Calculated properties

## ordered GaSe₀.₇₅S₀.₂₅ [P3m1, No. 156]
PBE+D3(BJ) results
ΔEf: -0.60 eV/atom

## Pb2ZrTiO6 [Pmm2], started as Pmm2
MACE-MPA-0 (machine-learned potential) results
ΔEf: -2.52 eV/atom

## Be₅Sc [P6/mmm, No. 191]
r²SCAN results
remark: doubtful: it includes the strain energy of another functional's geometry
ΔEf: -0.22 eV/atom

## MgZnFe₂F₁₀ [C2, No. 5]
PBEsol results
remark: not the ground state
ΔEf: -2.41 eV/atom